DFT results

We ran r2SCAN on brittle cleavage along a (0001) sheet of Cu solutes occupying Ru lattice sites in Ru (space group P6₃/mmc) (Cu coverage 3.95 atoms nm⁻² or 1 per 4 primitive 1×1 cells, no net cell charge, cleavage through a 2.13 Å interlayer gap) and found that its decohesion stress at 2.2 Å opening without atomic relaxation is 6.86 GPa.
When brittle cleavage along a (111) sheet of Ta solutes occupying Al lattice sites in Al (space group Fm-3m) (Ta coverage 3.63 atoms nm⁻² or 1 per 4 primitive 1×1 cells, no net cell charge, cleavage through a 2.30 Å interlayer gap) is calculated with r2SCAN, the decohesion stress at 2.2 Å opening without atomic relaxation is 2.97 GPa.
When (0001) cleavage with H occupying interstitial sites on the fracture plane in Co (space group P6₃/mmc) (H coverage 4.78 atoms nm⁻² or 1 per 4 primitive 1×1 cells, no net cell charge, cleavage through a 1.98 Å interlayer gap) is calculated with PBEsol, the decohesion stress at 0.25 Å opening without atomic relaxation is 27.7 GPa, the decohesion stress at 0.45 Å opening without atomic relaxation is 34.3 GPa, the decohesion stress at 0.52 Å opening without atomic relaxation is 34.7 GPa, the decohesion stress at 0.65 Å opening without atomic relaxation is 33.6 GPa, the decohesion stress at 0.9 Å opening without atomic relaxation is 28.4 GPa and the decohesion stress at 1.4 Å opening without atomic relaxation is 16.2 GPa.
When brittle cleavage along a (111) sheet of Li solutes occupying Cu lattice sites in Cu (space group Fm-3m) (Li coverage 4.52 atoms nm⁻² or 1 per 4 primitive 1×1 cells, no net cell charge, cleavage through a 2.06 Å interlayer gap) is calculated with r2SCAN, the decohesion stress at 2.2 Å opening without atomic relaxation is 4.18 GPa.
We ran r2SCAN on brittle cleavage along a (100) sheet of As solutes occupying Si lattice sites in Si (space group Fd-3m) (As coverage 1.69 atoms nm⁻² or 1 per 4 primitive 1×1 cells, no net cell charge, cleavage through a 1.36 Å interlayer gap) and found that its decohesion stress at 0.25 Å opening without atomic relaxation is 19.0 GPa, its decohesion stress at 0.45 Å opening without atomic relaxation is 28.7 GPa, its decohesion stress at 0.65 Å opening without atomic relaxation is 31.4 GPa, its decohesion stress at 0.9 Å opening without atomic relaxation is 26.5 GPa, its decohesion stress at 1.4 Å opening without atomic relaxation is 15.0 GPa and its decohesion stress at 2.2 Å opening without atomic relaxation is 5.03 GPa.